DFT results

crystal & symmetry & system & functional & remark & result \\
\hline
Ti2CN & R-3m & O substituting for N, 14.3% O & DFT (LDA) & - & DOS near E$_F$ (about ±0.4 eV) 0.337 states/eV per atom \\
Cd$_3$CoS$_4$ & Amm2, no. 38 & neutral missing S atom (next to 2 Cd and 2 Co), 32-atom cell & DFT (PBE) & - & computed energy of the lowest unoccupied state relative to the highest occupied state 0.000 eV \\
Sc$_5$MnAl$_2$C$_2$ & I4/mmm, no. 139 & - & MACE-MPA-0 (machine-learned potential) & - & formation energy from the elements -0.5 eV per atom \\
HfPtSe3Te & P3m1 & P substituting for Se (site 2 of 3), under -1% of biaxial strain in the (0001) plane, 16.7% P & PBE+D3(BJ) & - & DOS near E$_F$ (about ±0.4 eV) 0.306 states/eV per atom \\
TaNbP2 & P-6m2 & - & DFT (PBE) & - & frequency of the lowest Γ-point optical mode (negative values denote imaginary frequencies) 183.0 cm^-1 \\
M'-type yttrium tantalate & - & neutral missing O atom (4-fold site), 24-atom cell, from the pure elements & DFT (PBE) & doubtful: it includes the strain energy of another functional's geometry & E$_f$ 6.0 eV \\
LuCoMnSi2 & I-4m2 & neutral Co-on-Lu antisite, 25-atom cell & DFT (PBE) & doubtful & average outward breathing displacement of the defect's nearest neighbours -0.010 Å; maximum host-atom displacement Δr$_{max}$ 0.075 Å \\
GeCSi$_{10}$ & Cm, no. 8 & - & DFT (LDA) & doubtful: the gap is so narrow that the bands may be inverted & hole effective mass (harmonic mean over directions) 0.249 m_0 \\